Calculated properties

Sc4ZrCo (P4/mmm) was studied in DFT (r2SCAN), where its interband ε2 (3 eV) equals 11 and its interband ε2 (5 eV) equals 5.8.

InZrS₂ (R3̄m) was studied in r2SCAN+rVV10, where its interband ε2 (3 eV) equals 6.8 and its interband ε2 (5 eV) equals 4.9.

Within r2SCAN+rVV10, La₂CoInBi (P4/mmm) is found to have an interband ε2 (0.5 eV) of 22, an interband ε2 (0.75 eV) of 20, an interband ε2 (1 eV) of 17, an interband ε2 (1.25 eV) of 20, an interband ε2 (1.5 eV) of 24 and an interband ε2 (2 eV) of 21.

Ta₆Mo₅Pt (Immm) was studied in DFT (r2SCAN), where its interband ε2 (3 eV) equals 19 and its interband ε2 (5 eV) equals 15.